DFT results

Q: What does DFT (PBE) give for InTlSeTe in #46 (+1% biaxial strain parallel to (010))?
A: The directionally averaged hole effective mass (harmonic mean) is 0.340 m₀, the E_strained − E_unstrained is 0.843 meV atom⁻¹ and the direction-averaged in-plane stress σip (positive for tension) is 0.397 GPa.

Task: estimate the DFT (LDA) result for Al₂GaIn₂P₅ in #8.
Answer: directionally averaged hole effective mass (harmonic mean) 0.226 m₀

Task: estimate the DFT (PBE) result for Hf₂AgLaO₆ in #123 (remark: doubtful).
Answer: directionally averaged hole effective mass (harmonic mean) 1.753 m₀

Task: estimate the DFT (PBE) result for ScPb2TaO6 in Pmm2 (+2% uniaxial strain along [001], other dimensions held) (remark: doubtful).
Answer: directionally averaged hole effective mass (harmonic mean) 0.637 m₀

Task: estimate the LAK result for LuAP (LuAlO₃) in #161 (remark: doubtful).
Answer: directionally averaged hole effective mass (harmonic mean) 0.937 m₀

Q: What does DFT (PBE) give for Cu₇InO₄ in #12?
A: The directionally averaged hole effective mass (harmonic mean) is 1.393 m₀.

Q: What does DFT (PBE) give for WSnO₅ in #31 (-3% biaxial strain parallel to (001)) (remark: doubtful)?
A: The directionally averaged hole effective mass (harmonic mean) is 2.084 m₀ and the E_strained − E_unstrained is 23.67 meV atom⁻¹.

Task: estimate the DFT (PBE) result for Mg3Zn5SSe7 in Pm.
Answer: directionally averaged hole effective mass (harmonic mean) 0.348 m₀

Q: What does optB88-vdW give for WMoS3Se in P3m1 (+2% biaxial strain in the (0001) plane, other dimensions held)?
A: The directionally averaged hole effective mass (harmonic mean) is 0.726 m₀, the E_strained − E_unstrained is 12.35 meV atom⁻¹ and the direction-averaged in-plane stress σip (positive for tension) is 4.998 GPa.

Task: estimate the DFT (r2SCAN) result for Al₂InSc₂N₅ in #71 (remark: doubtful).
Answer: directionally averaged hole effective mass (harmonic mean) 0.517 m₀

Task: estimate the DFT (PBE) result for KScZr2O6 in Amm2.
Answer: directionally averaged hole effective mass (harmonic mean) 1.880 m₀

Task: estimate the mBJ result for Zr₂PbSrO₆ in #121 (+1.5% biaxial strain parallel to (001)) (remark: doubtful).
Answer: directionally averaged hole effective mass (harmonic mean) 1.721 m₀